First-principles data

crystal	case	functional	remark	result
gaseous W(CO)(PH3)	name: carbonyl(phosphine)tungsten	ωB97X-D3(BJ)	-	Hirshfeld charge on W 0.17 e; Hirshfeld fragment charge of CO -0.31 e; total Hirshfeld charge q of the PH3 moiety 0.14 e; Hirshfeld spin population on the W atom 1.92; Hirshfeld spin population on the carbonyl ligand -0.03; integrated Hirshfeld spin density on the phosphine ligand 0.11
CH3C(CH)CH3(ads) → CH3C(CH)CH2(ads) + H(ads) on hexagonal MoSi2(10-11) (Si termination)	-	r2SCAN+rVV10//rev-vdW-DF2	not checked against measurements	reaction energy at infinite separation of the adsorbed species -0.47 eV
gaseous WOI4	10 Pa diluted in 100 Pa N2	unimolecular rate theory on ωB97M-V//PBE0-D3(BJ)	this method missed its lab check on main-group rates; unsure, as CCSD(T) disagrees	log₁₀ k_uni,tot (s⁻¹), upper bound for one-step decomposition at T = 100 °C 2.3; log₁₀ k_uni,tot (s⁻¹), upper bound for one-step decomposition at T = 200 °C 4.0; log₁₀ k_uni,tot (s⁻¹), upper bound for one-step decomposition at T = 300 °C 5.0; log₁₀ k_uni,tot (s⁻¹), upper bound for one-step decomposition at T = 400 °C 5.6
adlayer of atomic Ru on Ru/Si-terminated CsCl-type RuSi(110)	0.97 nm² surface supercell	r2SCAN+rVV10//rev-vdW-DF2	not checked against measurements; the surface itself rearranges; lies above a mixture of thinner and denser layers in rev-vdW-DF2	mean formation energy per adsorbate under Ru-rich conditions (μ_Ru of the bulk solid) at 12.3 nm⁻² 0.93 eV
gas-phase reaction W(NEt2)5 → WH(NEt2)4 + EtN=CHMe	-	r2SCAN-D4//PBE0-D3(BJ)	not checked against measurements	enthalpy change of the reaction at 298 K 86.3 kJ mol⁻¹
CH3CHO adsorbed on the Al-terminated RuAl(100) surface	-	optB88-vdW//rev-vdW-DF2	the same calculation in rev-vdW-DF2 missed its lab check	binding energy to the surface (negative if bound) -1.81 eV; formation energy relative to CH4(g), H2O(g) and H2(g) 0.68 eV
Si–Ge bond-breaking reaction with two HF in aqueous etching of SiGe, modeled by the SiH2(GeH3)-GeH3 cluster	3 additional explicit water molecules, 1 M preassociated etchant, direct pathway without adduct formation	r2SCAN-D4/SMD//B3LYP-D4	this method missed its lab check	Gibbs free energy of the reactant complex relative to the separated reactants at 25 °C 28.7 kJ mol⁻¹; Gibbs energy at 25 °C of the activated complex (formation of Si–F, rupture of Si–Ge, 5 hydrogen transfers) taking the separated reactants as zero 106.8 kJ mol⁻¹; free energy of the product complex with respect to the isolated reactants at 25 °C -20.5 kJ mol⁻¹
p(2×1)-O/Mo(110) (0.5 ML, threefold hollow)	C atom (in C2H6N; bonded to 3 H and N; one of 2 alike) of the adsorbed product of the step SiMe3(NMe2) → SiMe3* + NMe2*, adsorbate coverage of 0.89 per nm²	PBEsol ΔSCF on r2SCAN+rVV10 geometries	not checked against measurements; the product may have lower forms	shift in carbon 1s binding energy, after adding the work function of the surface without adsorbate, from that of C bonded to 3 H and one N in N,N-dimethyltrimethylsilylamine vapour -0.87 eV
clean NiSi(010) surface (indexed in Pnma with b as the shortest axis)	C atom (bonded to H, 2 C and Pt) of intact adsorbed Pt(MeCp)Me3, adsorbate coverage of 0.89 per nm²	PBEsol ΔSCF on r2SCAN+rVV10 geometries	its lab check passed, but had no case like this; the thin slab distorts; the surface is metastable, as it has a lower form; partly dissociated, with a bond stretched by over 18%; at best metastable, as a reacted form is lower	C 1s core-level binding energy relative to EF (calibrated against one experimental peak) 284.38 eV
a-InGaZnO4 (cooling rate 270 K/ps)	In atom (bonded to 6 O at 2.07 to 2.35 Å), quenched sample no. 1, free of defects	r2SCAN with semicore states	such values missed their lab check, which had only other elements; a learned potential made the glass	¹¹⁵In quadrupole coupling C_Q (eQV_zz/h) -327 MHz
α-quartz silica	(C_{O} + Sn_{Si}) complex, -1 charge state, S = 1/2, symmetry close to C1	DD-PBE0 on HSE06 geometries	-	summed spin population Σρ(C) 0.84 electrons; summed spin population Σρ(O) 0.10 electrons; summed spin population Σρ(Si) 0.04 electrons; summed spin population Σρ(Sn) 0.02 electrons
Si-terminated TiSi(210) slab with SiBr3Cl adsorbed (bulk axes b < c < a)	-	detailed balance with unit sticking on r2SCAN+rVV10//rev-vdW-DF2	the same calculation in rev-vdW-DF2 missed its lab check on binding energies	desorption rate constant at 200 °C, log10(k/s⁻¹) 9.7; desorption rate constant at 300 °C, log10(k/s⁻¹) 10.9; desorption rate constant at 400 °C, log10(k/s⁻¹) 11.7